First-principles data

| formula | case | functional | remark | barrier to diffuse 10 Å from its lowest-energy site [eV] |
|---|---|---|---|---|
| an extra Co atom in amorphous GeSe | charge +1, mean over cells | DFT-r2SCAN | not checked against measurements; a learned potential made the glass; charge or spin leaves the guest in some cells; an electronic state is unsure | 1.50 |
| Ag atom inserted into amorphous SiOCN containing 11% H | charge state +1, averaged over cells | PBEsol on r2SCAN geometries | not checked against measurements; the glass is a bond-switching model | 0.87 |